Calculated properties

Q: What does rev-vdW-DF2 give for ordered GeS<sub>0.25</sub>Se<sub>0.5</sub>Te<sub>0.25</sub> (Pm)?
A: The a is 4.450 angstrom, the b-axis lattice constant is 3.919 angstrom, the length of lattice vector c is 11.07 angstrom, the mass density is 5.230 g/cc, the mean distance to the closest neighbouring atom is 2.560 angstrom and the conventional unit-cell parameter β is 90.65 °.